According to r2SCAN meta-GGA, the IrAl(110)/O-terminated α-quartz SiO2(0001) coincidence interface with Ir substituted on Al sites (SiO2 strained 1.4% and -0.6% to fit a 10:6 surface-cell match at 0°, antisite density one per 1.27 nm²) (remark: this method missed its lab check; an idealized interface, with no sites tried inside the SiO2; the partner has distorted; the host has moments that may be an artifact; the conductor would break within itself first; the fracture surfaces are metastable; the bare oxygen-rich face may have a lower form) has a Rice-Wang change in the work of separation per antisite atom (negative if embrittling) (antisite atom on the IrAl fracture surface) of -0.85 eV and a change in the work of separation per area (antisite atom on the IrAl fracture surface) of -0.11 J/m².